PBEsol on HSE06 geometries predicts that a boron substitutional on aluminum paired with the nitrogen self-interstitial in wurtzite AlN (space group P6$_3$mc) (charge +1, spin 1, about Cs symmetry, nucleus: Al with 4 N at 1.87 to 1.90 Å, 4.2 Å from the atom with the most spin, mean of 2 alike) (remark: the ground state is unsure) has a quadrupole coupling eQVzz/h of ²⁷Al of 2.15 MHz and a net spin on the atom (in its Voronoi cell) of 0.009 electrons.

PBEsol on HSE06 geometries gives Be on Al's site in α-Al2O3 (space group R-3c) (charge 0, spin 1/2, about C1 symmetry, nucleus: Al with 6 O at 1.85 to 1.96 Å, 1.9 Å from the atom with the most spin) a quadrupole coupling eQVzz/h of ²⁷Al of -1.85 MHz and a net spin on the atom (in its Voronoi cell) of -0.003 electrons.